BaCuGe3(100) surface (space group No. 107), 6.8 Å film by PET-OMat-S (machine-learned potential) -> surface energy σ 0.57 J/m²
Na2PtS2(010) surface (space group No. 71), 6.6 Å film by PBEsol -> surface energy σ 0.32 J/m²
Hf6Al2N(111) surface (space group No. 225), 20.1 Å film by PBEsol -> surface energy σ 2.03 J/m²
TiTa2Ru4Al(110) surface (space group No. 123), 6.6 Å film by PBEsol -> surface energy σ 2.63 J/m²
Bi3SbTe2(010) surface (space group No. 15), 20.9 Å film by HSE06 (remark: doubtful: it includes the strain energy of another functional's geometry) -> surface energy σ 0.16 J/m²
Ti2Si (space group I4/mcm), (100) surface, 15.2 Å film by PBEsol -> surface energy σ 2.89 J/m²
ordered Mg0.25Zn0.75O(100) surface (space group No. 139), 4.3 Å film by HSE06 -> surface energy σ 0.75 J/m²
Zn2CdTe3(100) surface (space group No. 36), 6.6 Å film by r2SCAN -> surface energy σ 0.27 J/m²